Computed values

alpha-aluminum(III) oxide, Ta at the Al position, charge 0, spin 1, about C3 symmetry, nucleus: Al with 6 O at 1.84 to 1.97 Å, 2.85 Å from the atom with the most spin, mean of 3 alike; hybrid DFT (HSE06) (remark: the isotropic part lacks core polarization); a_iso(²⁷Al): 1.00 MHz; ²⁷Al anisotropic hyperfine constant b (A∥ = a + 2b): 0.69 MHz
wurtzite AlN (P63mc), Hf on Al's site next to a vacancy of N, charge +1, spin 1/2, about Cs symmetry, nucleus: Al with 4 N at 1.87 to 1.90 Å, 5.34 Å from the atom with the most spin, mean of 2 alike; PBEsol on HSE06 geometries (remark: rough, as it's sensitive to the k-mesh; the isotropic part lacks core polarization); a_iso(²⁷Al): 11.8 MHz; ²⁷Al anisotropic hyperfine constant b (A∥ = a + 2b): 1.65 MHz